When a sheet of Bi2S3 (space group R-3m) (3 layers) is calculated with r2SCAN+D3(BJ), the electron affinity is 5.25 eV. When an atomically thin sheet of Hf2SnS6 (space group C2/m) (1L nanosheet) is calculated with HSE06@PBE, the electron affinity is 5.18 eV. When the (11-20) surface of TlAlSSe (space group R3m) (7.3 Å film) is calculated with r2SCAN, the electron affinity is 4.22 eV. When a (11-20) thin film of CdS (~8 Å thick) is calculated with LDA, the electron affinity is 4.70 eV. We ran HSE06@PBE on the (11-20) surface of InGaAlAs3 (space group P3m1) (6.2 Å film) and found that its electron affinity is 4.49 eV. When the (11-20) surface of BaMg2P2 (space group P-3m1) (t_film = 6.6 Å) is calculated with PBE0@PBE, the electron affinity is 2.44 eV. When the (001) surface of LiAlO2 (space group P4_12_12) (t_film = 4.7 Å) is calculated with PBEsol+D3, the electron affinity is 2.59 eV. We ran r2SCAN on the (100) surface of ScIn2N3 (space group Cmc2_1) (t_film = 10.7 Å) and found that its electron affinity is 4.09 eV. When the (0001) surface of Sc2O3 (space group R-3c) (t_film = 7.1 Å) is calculated with LDA, the electron affinity is 3.95 eV. We ran PBEsol on the (010) surface of Ge2N2O (space group Cmc21) (8.7 Å film) and found that its electron affinity is 4.94 eV. When an atomically thin sheet of Sb2S3 (space group R-3m) (3 layers thick) is calculated with PBE+D3(BJ), the electron affinity is 5.15 eV. We ran LDA on the (001) surface of rock-salt SnTe (t_film = 9.4 Å) and found that its electron affinity is 4.16 eV. Measurements on SnTe (cubic, Fm-3m) find an electron affinity of 4.5 eV (298 K).